bond scission of adsorbed CCHCCHO that gives CCHCCO* and H* on ruthenium (10-11); harmonic transition-state theory on r2SCAN+rVV10//rev-vdW-DF2 (remark: the same calculation in rev-vdW-DF2 missed its lab check on barriers); log₁₀ of the forward rate constant k_f (s⁻¹) at 200 °C 7.0; log₁₀ of the forward rate constant k_f (s⁻¹) at 300 °C 8.0; log₁₀ of the forward rate constant k_f (s⁻¹) at 400 °C 8.8; log10 of the reverse reaction rate per site in s⁻¹ at unit coverages and 300 °C 5.4
the reaction Mo(cyclo[CCHCHCHCH])(CH2CHCH2)(CO)2* → Mo(CH2CHCH2)(CO)2* + cyclo[CCHCHCHCH]* on Mo(110); harmonic transition-state theory on optB88-vdW//rev-vdW-DF2 (remark: the same calculation in rev-vdW-DF2 missed its lab check on barriers); log₁₀ of the forward rate constant k_f (s⁻¹) at 200 °C 9.2; log₁₀ of the forward rate constant k_f (s⁻¹) at 300 °C 9.8; log₁₀ of the forward rate constant k_f (s⁻¹) at 400 °C 10.3; log10 of the reverse reaction rate per site in s⁻¹ at unit coverages and 300 °C 9.5
decomposition of surface-bound CCO to surface-bound C2 and O on Rh(111) already carrying 7.9 O adatoms per nm², slab area 1.01 × 10⁻¹⁴ cm² per cell; harmonic transition-state theory on r2SCAN+rVV10//rev-vdW-DF2 (remark: the same calculation in rev-vdW-DF2 missed its lab check on clean surfaces' barriers; the layer rearranges into a higher form than its reference, and a lower one may exist; the search may have missed a lower arrangement of the layer; the slab's lower magnetic state isn't used); log₁₀ of the forward rate constant k_f (s⁻¹) at 200 °C -24.3; log₁₀ of the forward rate constant k_f (s⁻¹) at 300 °C -18.0; log₁₀ of the forward rate constant k_f (s⁻¹) at 400 °C -13.6; log10 of the reverse reaction rate per site in s⁻¹ at unit coverages and 300 °C 4.7
the reaction Al(C2H5)I* → AlI* + C2H5* on Al-terminated γ-TiAl(110); harmonic transition-state theory on optB88-vdW//rev-vdW-DF2 (remark: the same calculation in rev-vdW-DF2 missed its lab check on barriers); log₁₀ of the forward rate constant k_f (s⁻¹) at 200 °C 8.2; log₁₀ of the forward rate constant k_f (s⁻¹) at 300 °C 8.9; log₁₀ of the forward rate constant k_f (s⁻¹) at 400 °C 9.4; log10 of the reverse reaction rate per site in s⁻¹ at unit coverages and 300 °C 11.5
SiCl* + H* → HCl* + Si* on TaSi2 (10-12), Si-terminated surface; harmonic transition-state theory on r2SCAN+rVV10//rev-vdW-DF2 (remark: the same calculation in rev-vdW-DF2 missed its lab check on barriers); log10 of the forward rate coefficient in s⁻¹ per surface site at 200 °C, for unit coverages of the reactants -7.9; log10 of the forward rate coefficient in s⁻¹ per surface site at 300 °C, for unit coverages of the reactants -4.2; log10 of the forward rate coefficient in s⁻¹ per surface site at 400 °C, for unit coverages of the reactants -1.6; log10 of the reverse reaction rate per site in s⁻¹ at unit coverages and 300 °C 8.1
bond scission of adsorbed CH2CHCCH2 that gives CH2CCHCH* and H* on iridium (111); harmonic transition-state theory on optB88-vdW//rev-vdW-DF2 (remark: the same calculation in rev-vdW-DF2 missed its lab check on barriers); log₁₀ of the forward rate constant k_f (s⁻¹) at 200 °C 6.4; log₁₀ of the forward rate constant k_f (s⁻¹) at 300 °C 7.5; log₁₀ of the forward rate constant k_f (s⁻¹) at 400 °C 8.3; log10 of the reverse reaction rate per site in s⁻¹ at unit coverages and 300 °C 7.3
CH2OH* → HCHO* + H* on Al/Sc-terminated Al3Sc(111); harmonic transition-state theory on r2SCAN+rVV10//rev-vdW-DF2 (remark: the same calculation in rev-vdW-DF2 missed its lab check on barriers); log₁₀ of the forward rate constant k_f (s⁻¹) at 200 °C 7.3; log₁₀ of the forward rate constant k_f (s⁻¹) at 300 °C 8.2; log₁₀ of the forward rate constant k_f (s⁻¹) at 400 °C 8.8; log10 of the reverse reaction rate per site in s⁻¹ at unit coverages and 300 °C -2.9
elementary step H2O(ads) + Cl(ads) → HCl(ads) + OH(ads) on C54-TiSi2(111) with Si termination; harmonic transition-state theory on r2SCAN+rVV10//rev-vdW-DF2 (remark: the same calculation in rev-vdW-DF2 missed its lab check on barriers); log10 of the forward rate coefficient in s⁻¹ per surface site at 200 °C, for unit coverages of the reactants 8.7; log10 of the forward rate coefficient in s⁻¹ per surface site at 300 °C, for unit coverages of the reactants 9.3; log10 of the forward rate coefficient in s⁻¹ per surface site at 400 °C, for unit coverages of the reactants 9.7; log10 of the reverse reaction rate per site in s⁻¹ at unit coverages and 300 °C 10.9
*SiFN(CH3)2 → *SiN(CH3)2 + *F on t-MoSi2(112) (tetragonal phase, Si-terminated); harmonic transition-state theory on r2SCAN+rVV10//rev-vdW-DF2 (remark: the same calculation in rev-vdW-DF2 missed its lab check on barriers; the surface itself rearranges); log₁₀ of the forward rate constant k_f (s⁻¹) at 200 °C 2.3; log₁₀ of the forward rate constant k_f (s⁻¹) at 300 °C 4.4; log₁₀ of the forward rate constant k_f (s⁻¹) at 400 °C 5.8
reaction Ta(CH3)4Cl* + H* → Ta(CH3)3Cl* + CH4* on Al-terminated Al3Ta(110); harmonic transition-state theory on r2SCAN+rVV10//rev-vdW-DF2 (remark: the same calculation in rev-vdW-DF2 missed its lab check on barriers; a lower path, on which other bonds change too, may exist; a lower minimum lies just before the saddle); log10 of the forward rate coefficient in s⁻¹ per surface site at 200 °C, for unit coverages of the reactants 7.3; log10 of the forward rate coefficient in s⁻¹ per surface site at 300 °C, for unit coverages of the reactants 8.4; log10 of the forward rate coefficient in s⁻¹ per surface site at 400 °C, for unit coverages of the reactants 9.2
the reaction Ti(cyclo[CCHCHCHCHCH])* → Ti* + cyclo[CCHCHCHCHCH]* on N/Ti-terminated TiN(100); harmonic transition-state theory on RPBE//rev-vdW-DF2 (remark: no saddle was found on the path); log₁₀ of the forward rate constant k_f (s⁻¹) at 200 °C -2.7; log₁₀ of the forward rate constant k_f (s⁻¹) at 300 °C 0.2; log₁₀ of the forward rate constant k_f (s⁻¹) at 400 °C 2.3
reaction CoCp(CO)2* + H* → Co(CO)2* + CpH* on Co/Si-terminated CoSi2(110); harmonic transition-state theory on r2SCAN+rVV10//rev-vdW-DF2 (remark: the same calculation in rev-vdW-DF2 missed its lab check on barriers; the saddle is only one stage's, and another may be higher; DFT didn't follow the whole path); log10 of the forward rate coefficient in s⁻¹ per surface site at 200 °C, for unit coverages of the reactants 4.1; log10 of the forward rate coefficient in s⁻¹ per surface site at 300 °C, for unit coverages of the reactants 5.8; log10 of the forward rate coefficient in s⁻¹ per surface site at 400 °C, for unit coverages of the reactants 7.0; log10 of the reverse reaction rate per site in s⁻¹ at unit coverages and 300 °C -0.5